Calculated properties

Within PBE0-D3(BJ)//ωB97X-D3(BJ), the gas-phase dissociation FeCp(CO) → FeCp + CO (remark: not checked against measurements; a ground state's spin is unsure) is found to have a D_0 of 1.81 eV.
Within DD-RSH-CAM, Nb on the Ti site in rutile (titanium(IV) oxide) (remark: this method missed its lab check on levels) is found to have a zero-phonon energy for hole capture at a centre of charge 0 of 3.35 eV, a structural relaxation energy after a defect of charge 0 captures a hole of 1.03 eV, a ⟨ħω⟩ (h⁺ capture, initial q = 0) of 81 meV, a lower-bound Huang-Rhys factor for capture of a hole by the defect with charge 0 of 12.7, a classical NMP hole-capture barrier (initial charge state 0) of 1.30 eV and an emission maximum assuming radiative hole capture by a center of charge 0 of 2.32 eV.
Within r2SCAN+rVV10, an anatase TiO₂ supercell of 12 formula units with 2 Ti replaced by In and 1 O vacancy (most stable of the configurations tested, unstressed, P1 space group, axes in the ideal anatase setting with a ≤ b) (remark: not checked against measurements; includes local shifts around the defects) is found to have an average polar displacement of Ti along a of 0.007 Å, a mean polar off-centring of titanium along the b axis of 0.003 Å, a site-averaged Ti polar displacement δ_c of 0.013 Å and an ionic polarisation (point-charge model, formal valences) of 2.9 μC/cm².
Within LAK on r2SCAN geometries, a Zn atom (bonded to 5 O; 2.36 Å from the defect) at interstitial H (charge -1; as a hydroxyl; nearest metals Zn at 2.4 Å, In at 2.6 Å, In at 2.6 Å, In at 3.0 Å and In at 3.0 Å) in a-InGaZnO (In:Ga:Zn = 4:2:3) (remark: such values missed their lab check; a learned potential made the glass; it may ionize in a larger cell; metals trap two of the electrons, and in HSE06 such forms are almost never as stable as charge +1; includes a lasting rearrangement of the glass) is found to have a ⁶⁷Zn C_Q of -10.9 MHz.